Formula, Symmetry, Case, Theory, Remark, Result
LaCrCl2F4, No. 139, -, PBEsol, -, magnetization M 0.38 Bohr magnetons per atom
V3Mo4, I4/mmm, -, HSE06, -, calculated energy gap 0.00 eV
Y8As4P3S, No. 166, "neutral arsenic antisite on the phosphorus site (As_P), 32-atom cell, from the pure elements", r2SCAN, -, formation energy E_f 0.14 eV
LaTiAlGe2, No. 119, "tungsten substituting for titanium (W_Ti), 1 in 5", PBEsol, -, mean density of states in a window of roughly ±0.4 eV centred on EF 0.740 states/eV per atom
Zr2TiS4Se2, No. 8, "2D form, 2 layers", HSE06+D3(BJ), -, calculated Eg^dir 1.306 eV
MgBi2O6, P42/mnm, "Ir substituting for Bi, 1 in 8", r²SCAN+rVV10, -, net spin magnetisation per cell 1.926 Bohr magnetons; maximum atom-resolved spin moment 0.878 Bohr magnetons
Mg2Zn5O7, No. 71, "copper substituting for zinc (Cu_Zn) (site 2 of 3), 10% Cu", r²SCANh, -, calculated widest DOS gap near the Fermi level EF 2.484 eV; calculated energy separation between the highest filled and lowest empty states 2.484 eV; net spin magnetisation per cell 1 Bohr magnetons; maximum atom-resolved spin moment 0.693 Bohr magnetons
Heusler Co2MnGa, Fm-3m, "W substituting for Mn, 1 in 8", LDA, -, mean density of states in a window of roughly ±0.4 eV centred on EF 0.628 states/eV per atom; spin polarisation in the vicinity of the Fermi level 54.99 %; net spin magnetisation per cell 31.09 Bohr magnetons; maximum atom-resolved spin moment 2.688 Bohr magnetons
SiGeC2, No. 8, -, GFN1-xTB (tight binding), doubtful: it includes the strain energy of another functional's geometry, mixing enthalpy with respect to P63mc SiC and P63mc GeC -87.99 meV atom⁻¹
Zr2Co12GaSi6, P1, middle pair, r2SCAN, -, d_min(Ga–Ga) 3.751 Å
Cr5Al, No. 123, -, PET-OMat-S (machine-learned potential), -, volume 12.5 Å³ per atom
(001)-oriented BaZnSe2 surface, No. 62, 7.6 Å film, HSE06, -, avg. NN distance rNN 2.569 Å; distance between the top and bottom atomic planes of the slab 6.356 Å; minimum nearest-neighbour distance 2.345 Å
MgAg2GeSe4, No. 82, -, PET-OMat-S (machine-learned potential), -, G_VRH 14.62 GPa; VRH Young's modulus 39.59 GPa; c11 58.84 GPa; c12 40.92 GPa; c13 38.50 GPa; c33 55.16 GPa
W3Ga, No. 223, -, PBEsol, -, mean density of states in a window of roughly ±0.4 eV centred on EF 0.381 states/eV per atom
(110)-oriented Cu2HfS3 surface, No. 12, 10.8 Å film, SOGGA, -, calculated energy gap 0.93 eV
TiTaCo3Cu, No. 160, "zirconium substituting for titanium (Zr_Ti), 1 in 4", PBEsol, -, mean density of states in a window of roughly ±0.4 eV centred on EF 1.314 states/eV per atom
Hf2Ni3CuAl2, No. 156, "iron substituting for nickel (Fe_Ni) (next to 3 Al, 1 Cu, 4 Hf and 3 Ni), 16.7% Fe", LDA, -, mean density of states in a window of roughly ±0.4 eV centred on EF 0.625 states/eV per atom
NbSn5, No. 51, "neutral niobium antisite on the tin site (Nb_Sn) (10-fold site), 24-atom cell", r2SCAN, -, mean density of states in a window of roughly ±0.4 eV centred on EF 0.455 states/eV per atom
(001)-oriented AuAlS2 surface, No. 15, 11.7 Å film, r2SCAN, -, E_vac − E_CBM 3.81 eV
CoNiAl6, P-6m2, -, r2SCAN, -, unit-cell parameter a 4.133 Å; length of lattice vector c 7.506 Å
LaRuPd2Al4, No. 166, "neutral vacant lanthanum site (Vac_La), 32-atom cell, from the pure elements", r2SCAN, -, formation energy E_f 3.60 eV
KY2MnO5, Immm, -, optB86b-vdW, -, mean density of states in a window of roughly ±0.4 eV centred on EF 0.180 states/eV per atom; spin polarisation in the vicinity of the Fermi level 93.31 %; maximum atom-resolved spin moment 3.556 Bohr magnetons
Nb2CrRuN2, No. 99, -, MACE-MPA-0 (machine-learned potential), without LO-TO splitting, highest optical phonon frequency at Γ 518 cm^-1
Ti2ZrMoSe7Te, No. 6, -, r2SCAN, -, mean density of states in a window of roughly ±0.4 eV centred on EF 0.460 states/eV per atom